Simulation summary

CdMnSe2 [Cm], +2.25% strain along the [001] axis, no transverse cell relaxation by DFT (PBEsol) -> average nearest-neighbour interatomic distance 2.537 Å, shortest Cd–neighbor distance in the first coordination shell 2.627 Å, first-shell Cd bond distance (max.) 2.662 Å
inverse spinel MgGa2O4 [Imma], uniaxial strain ε = +2.25% along [001] by DFT (PBEsol) -> theoretical E_g 2.55 eV
YBiO4 [I4_1/amd] by MACE-MPA-0 (machine-learned potential) (remark: without LO-TO splitting) -> highest-frequency Γ mode without LO–TO splitting 600 cm-1
TiNbSi4 [F222], -0.75% biaxial strain in the (001) plane by DFT (PBE) -> electronic density of states near the Fermi level (within about 0.2 eV) 0.256 states/eV per atom
MnCoS2 [R-3m], uniaxial strain ε = -2% along [0001] by TPSS -> theoretical E_g 0.00 eV
IrCu [P-6m2] by DFT (PBE) -> mean atomic volume 13.6 A^3/atom
Ga5As4Sb [Cm] by PET-OMat-S (machine-learned potential) -> mean atomic volume 25.0 A^3/atom
Sn2GeSiO8 [I-4] by MACE-MPA-0 (machine-learned potential) -> bulk modulus B 191 GPa
WMoO6 [P2_1], (001) in-plane biaxial strain of -2% by DFT (PBEsol) (remark: doubtful) -> hole effective mass (harmonic mean over directions) 1.733 m₀
Cs2ZnSeSO6 [R-3m], under biaxial strain of +1% in the (0001) plane, other dimensions fixed by DFT-LDA -> ΔE vs. the undeformed cell 1.993 meV/atom, average in-plane stress (tensile positive) 1.943 GPa
SnSi2Ge3 [I-4m2], -3% biaxial strain in the (001) plane by DFT (PBE) (remark: doubtful: the gap is so narrow that the bands may be crossed or inverted) -> theoretical lowest direct bandgap 0.282 eV
Hg2PCl [P3m1] by DFT (PBE) (remark: doubtful) -> Fermi velocity averaged over the Fermi surface 3.775 10⁵ m/s
RuAg [P-6m2], at the lattice parameters of CoAg by DFT (PBE) (remark: doubtful) -> total magnetic moment per atom 0.00 μB/atom
SnSiC2 [P3m1], P3m1 order with 25% unlike pairs by r2SCAN meta-GGA (remark: doubtful: it includes the strain energy of another functional's geometry) -> relative energy E_rel (reference: P63mc ordering) 18.20 meV/atom
NbCo2Al [P4/mmm] by DFT (PBEsol) -> mean atomic volume 12.8 A^3/atom
CdMg4O5 [I-4m2], (001) in-plane biaxial strain of -0.8% by DFT-LDA -> average electron effective mass 0.34 m₀
C3Si [P-4m2], (001) in-plane biaxial strain of -1% by GFN1-xTB (tight binding) -> theoretical lowest direct bandgap 3.330 eV
MoReSe4 [P-6m2] by DFT (PBE) (remark: doubtful: it includes the strain energy of another functional's geometry) -> E_form -0.32 eV atom⁻¹
K2AuGaI6 [P4/mmm] by DFT (PBE) -> mean atomic volume 39.4 A^3/atom
VW3MoC4N [Cm], uniaxial strain ε = +2.25% along [100] by SCAN -> electronic density of states near the Fermi level (within about 0.2 eV) 0.146 states/eV per atom
WMoSe3Te [P3m1] by DFT-LDA -> wavenumber of the lowest-lying optical phonon at the Brillouin zone centre (negative if imaginary) 31.08 cm-1
Nb2RuAg [P4/mmm] by r2SCAN meta-GGA -> electronic density of states near the Fermi level (within about 0.2 eV) 0.917 states/eV per atom, Fermi velocity averaged over the Fermi surface 3.962 10⁵ m/s
KAgWCl6 [F-43m] by r2SCAN meta-GGA -> electronic density of states near the Fermi level (within about 0.2 eV) 0.858 states/eV per atom
NiAs-type CrTe [P63/mmc], +1.2% biaxial strain in the (11-20) plane by DFT-LDA -> total magnetic moment per atom 1.81 μB/atom [experiment: unstrained CrTe (NiAs type, P63/mmc): saturation moment per atom 1.23 μB]